Calculations on Zn₂TiON₂ (space group P6₃mc) with r2SCAN yield an E_f of -1.26 eV/atom.